[rev-vdW-DF2//r2SCAN+rVV10] clean copper (111) surface, reaction Ru(PhEt)(Et-chd) → Ru(PhEt)* + Et-chd* (Ru(PhEt)(Et-chd) = (1-ethyl-1,4-cyclohexadiene)(ethylbenzene)ruthenium) at a full inhibitor layer of butanethiol (bound by BuSH → C4H9S* + ½ H2; 6.1 per nm²), less one molecule per cell,, 1.48 nm² of surface per supercell (remark: not checked against measurements; a surface atom is drawn up, over an unknown barrier; from a constrained structure, not a true saddle; its electronic state is in doubt; the inhibitors move aside, over an unknown barrier): transition-state energy relative to the separated reactants = 3.50 eV, activation energy E_a referenced to the adsorbed state = 4.10 eV, ΔE_TS, inhibited minus uninhibited surface, each at its best site = 3.29 eV